DFT results

Calculations on Sr2TiGaN [P4/mmm, no. 123] with SevenNet-l3i5 (machine-learned potential) yield a ΔH_f of -0.5 eV atom⁻¹.

Calculations on LaCO3F [P-62m, no. 189] with LDA (remark: doubtful: it includes the strain energy of another functional's geometry) yield a ΔH_f of -3.0 eV atom⁻¹.